First-principles data

- LaVNiP$_{2}$ (I$\bar{4}$m2), strontium replacing lanthanum, 1 out of 5: DFT-r2SCAN ΔE$_{sub}$ 0.67 eV
- TaPt$_{2}$Se$_{6}$ (P$\bar{3}$m1), bismuth replacing tantalum, 1 out of 4: DFT (LDA) (remark: doubtful: it includes the strain energy of another functional's geometry) ΔE$_{sub}$ 1.52 eV
- Y$_{3}$CuGeS$_{7}$ (P6$_{3}$), chlorine replacing sulfur (site 2 of 3), 1 out of 28: DFT (LDA) (remark: doubtful: it includes the strain energy of another functional's geometry) ΔE$_{sub}$ 0.69 eV
- monoclinic ZrO$_{2}$ (P2$_{1}$/c), gold replacing zirconium, 1 out of 8: r²SCAN-L (remark: doubtful: it includes the strain energy of another functional's geometry) ΔE$_{sub}$ 12.41 eV
- enargite-type Cu$_{3}$SbS$_{4}$, lead replacing copper (site 1 of 2), 1 out of 12: DFT-HSE06 ΔE$_{sub}$ 1.31 eV
- Be$_{2}$SeTe (I$\bar{4}$2d), iodine replacing selenium, 1 out of 16: vdW-DF3-opt1 (remark: doubtful) ΔE$_{sub}$ 2.32 eV
- PtS (P4$_{2}$/m), calcium replacing platinum (site 1 of 3), 1 out of 16: DFT (LDA) (remark: doubtful: it includes the strain energy of another functional's geometry) ΔE$_{sub}$ -1.85 eV
- NiGa$_{4}$Al (I4/mcm), indium replacing gallium, 1 out of 16: r²SCAN+SOC ΔE$_{sub}$ 0.40 eV